DFT results

| Crystal | Case | Functional | Remark | Shortest bond length Hf-O [Å] | Longest bond length Hf-O [Å] | Bond length Hf-H [Å] |
|---|---|---|---|---|---|---|
| clean monoclinic HfO2(001) surface | surface Hf atom (bonded to 6 O and H; 1.2 Å below the adsorbate-free surface's top heavy atom) beside intact adsorbed SiH4, coverage 0.95 per nm² | r2SCAN+rVV10 | the surface is metastable, as it has a lower form; at best metastable, as a reacted form is lower; a bond of the surface opens | 1.99 | 2.30 | 2.20 |